First-principles data

Calculations on Mg4ZnO5 (space group I4/m) with r2SCAN yield a ρ of 4.32 g/cm³, a formation energy with respect to competing phases of 17 meV/atom and a cohesion energy of 4.94 eV per atom.
With r2SCAN, we obtain for Al2Ga4O9 (space group C2/m, no. 12) a ρ of 5.25 g/cm³, a formation energy with respect to competing phases of 3 meV/atom and a cohesion energy of 5.43 eV per atom.
Calculations on GeMn2 (space group P6_3/mmc, no. 194) with r2SCAN yield a ρ of 7.01 g/cm³, a formation energy with respect to competing phases of 29 meV/atom, a cohesion energy of 3.60 eV per atom and a density of states at the Fermi level of 0.41 per eV per atom.
Calculations on Cu3Zn(P2O7)2 (space group P1) with r2SCAN+U yield a ρ of 4.08 g/cm³ and a formation energy with respect to competing phases of 4 meV/atom.
Calculations on Hg2Yb (space group P6/mmm, no. 191) with r2SCAN yield a ρ of 13.03 g/cm³ and a formation energy with respect to competing phases of -6 meV/atom.
With r2SCAN+rVV10, we obtain for MgBe2N2 (space group P-3m1) a ρ of 3.10 g/cm³, a formation energy with respect to competing phases of -99 meV/atom and a cohesion energy of 5.10 eV per atom.
With r2SCAN, we obtain for AsO4Tl3 (space group P6_3, no. 173) a ρ of 7.26 g/cm³, a formation energy with respect to competing phases of -91 meV/atom and a cohesion energy of 3.75 eV per atom.
With r2SCAN, we obtain for Al3LaMg (space group I4mm, no. 107) a ρ of 3.61 g/cm³, a formation energy with respect to competing phases of 100 meV/atom, a cohesion energy of 3.57 eV per atom and a density of states at the Fermi level of 0.26 per eV per atom.